DFT results

coincidence interface of Rh(111) with two sheets of graphene, surface cell ratio 13:16, relative rotation 13.9°, residual graphene strain -1.6% / -1.6% / rev-vdW-DF2 (remark: not checked against measurements; an idealized interface) / work of separation for cleavage within the Rh, with its interfacial layer left attached 4.86 J m⁻²
coincidence interface of Rh(111) with O-terminated α-quartz SiO2(0001), 13:4 surface unit cells, twist angle 13.9°, in-plane strain in SiO₂ of -1.5% and -1.5% / GGA-PBEsol (remark: not checked against measurements; an idealized interface; the bare oxygen-rich face may have a lower form; its electronic or magnetic state is unsure; the clean interface may be only metastable) / work of separation for cleavage within the Rh, with its interfacial layer left attached 5.30 J m⁻²